The (010) surface of LuTaO4 (Pc) (15.1 Å film) was studied in r2SCAN meta-GGA, where its electron affinity equals 3.47 eV.
Within DFT (PBE), a neutral lithium monovacancy in LiB2C4 (Cmmm, no. 65) (28-atom cell) is found to have a mean radial shift ⟨Δr⟩ of the defect's first neighbours (negative if inward) of 0.021 Å and a largest atomic shift in the host crystal of 0.039 Å.
The (100) surface of Zr2Au (I4/mmm) (9.9 Å film) was studied in DFT-LDA, where its D(E) averaged from about 0.2 eV below to about 0.2 eV above E_F equals 1.020 states/eV per atom.
A neutral germanium-on-silicon antisite in Ge5Si (Imm2, no. 44) (under -0.75% of biaxial strain in the (001) plane, 54-atom cell, Ge-rich) was studied in DFT-LDA (remark: doubtful: it includes the strain energy of another functional's geometry), where its formation energy equals 0.01 eV.